At the harmonic transition-state theory on r²SCAN+rVV10//rev-vdW-DF2 level, HCN* → CN* + H* on Si/Ti-terminated Ti5Si3(0001) (remark: the same calculation in rev-vdW-DF2 missed its lab check on barriers; run without spin, with rev-vdW-DF2's change with spin added; the program warned about an electronic state) shows a log10 of the forward rate constant in s⁻¹ (200 °C) of -4.9, a log10 of the forward rate constant in s⁻¹ (300 °C) of -1.7, a log10 of the forward rate constant in s⁻¹ (400 °C) of 0.6, a log10 of the backward rate constant in s⁻¹ (300 °C, per site at unit coverages) of -3.9 and a log10 of the reaction probability per collision from the gas (300 °C) of 0.0. According to HSE06-D3(BJ)//r²SCAN+rVV10, the etch step (*O)2SiF2 + CH3F(g) → (*O)SiF3 + *OCH3 (CH3F breaking the Si-O back bond; once the site has reacted with 1 HF) on amorphous SiO2 with 4.1 OH per nm² (at the Si that starts bonded to F at 1.57, F at 1.58, O at 1.60 and O at 1.61 Å, whose 1.61 Å bond breaks, 1.45 nm² cell) (remark: not checked against measurements; one patch of a glass that a learned potential made; one site of one small amorphous model; the surface is metastable, as it has a lower form) has an adsorption energy before reaction (negative if bound) of -0.36 eV, a reaction energy (from the separated reactants to the product) of -0.40 eV and a reaction energy (from the separated reactants to the product, at the best site found) of -0.59 eV. According to r²SCAN, H migration by the interstitial mechanism in TaN (P-6m2) (at the highest saddle for diffusion in three dimensions, H next to 1 N, host N displaced off the lattice sites) has a vibrational energy ħω of H in the fixed host (lower of two modes across the path) of 241 meV and a vibrational energy ħω of H in the fixed host (higher of two modes across the path) of 352 meV. At the r²SCAN level, an In atom (neighbours O at 2.12, 2.13, 2.16, 2.18, 2.23 and 2.39 Å; nearest metal In at 3.08 Å; 4.46 Å from the defect) at an O vacancy (charge +1; the missing O was bonded to 3 In and 1 Zn; nearest metals In at 1.9 Å, In at 2.1 Å, In at 2.7 Å, Zn at 2.7 Å and In at 3.6 Å) in amorphous In-Ga-Zn-O (In:Ga:Zn = 5:1:3) (remark: not checked against measurements; a learned potential made the glass; it may ionize in a larger cell; this method's Ga and In couplings were 30 to 70% too small in two measured radicals; the isotropic part lacks core polarization; this form is never the stable one in HSE06) shows an isotropic ¹¹⁵In hyperfine coupling of 50.2 MHz, a principal ¹¹⁵In hyperfine value (smallest in size) of 48.4 MHz, a principal ¹¹⁵In hyperfine value (middle in size) of 49.0 MHz and a principal ¹¹⁵In hyperfine value (largest in size) of 53.2 MHz.